{"formula": "Sr2ZnGe2O7", "sg": "P-421m, no. 113", "case": "(101) facet, outermost layer O (out of GeO), subsurface Sr, O, O, Ge (out of GeO) and O", "xc": "r2SCAN", "change in distance of the outermost O atoms from the slab midplane on relaxation [Å]": 0.00}